Computed values

[DFT-r2SCAN] Mn2Fe3Al4 (P-31m), no spin: density ρ = 6.19 g/cc, E_coh = 3.80 eV atom⁻¹, DOS(E_F) = 1.392 per eV per atom
[r2SCAN, against HSE06's band edges] Cu2ZnSiTe2Se2 (C2), As replacing Se (AsSe): defect acceptor level above the valence band edge = 0.16 eV, deepest defect energy level (above the VBM or below the CBM, whichever is closer) = 0.16 eV
[the study of doping limits (r2SCAN, against HSE06's band edges)] MgP2 (P43212): Fermi-level limit for hole doping, measured upward from the top of the valence band = 0.04 eV, n-type Fermi-level limit below E_C = -0.264 eV
[DFT-r2SCAN] PbBe35(CN2)36 (I-42m): ΔE_f = -0.51 eV atom⁻¹